Calculated properties

According to r²SCAN molecular dynamics, one impact of a neutral 6.8 eV Xe atom on clean Pt(111) surface (incidence angle 45° from the surface normal, impact parameters 1.72 and 1.99 Å to two top-layer Pt atoms, slab at 0 K) (remark: one trajectory, not a mean) has a greatest depth of the Xe (below the host's highest atom, negative above it) of -1.95 Å, a closest approach of the projectile to any Pt atom of 2.23 Å and a greatest recoil energy of any of the slab's Pt atoms of 0.96 eV.